Computed values

We ran HSE06 on PbSn2Se2Te (P3m1) and found that its a-axis lattice constant is 4.359 Å, its length of lattice vector c is 10.86 Å, its ρ is 6.787 g/cm3, its average distance from each atom to its closest neighbor is 2.996 Å and its shortest interatomic distance is 2.928 Å.
We ran r2SCAN on ordered Hg0.25Zn0.75S0.75Te0.25 (P3m1) and found that its a-axis lattice constant is 4.027 Å and its length of lattice vector c is 13.28 Å.
We ran r2SCAN on Sr3Ti2RhO9 (P-3m1) and found that its a-axis lattice constant is 5.525 Å and its length of lattice vector c is 6.774 Å.
We ran r2SCAN on Hf3W3C4Si2 (P3m1) and found that its a-axis lattice constant is 3.209 Å and its length of lattice vector c is 17.62 Å.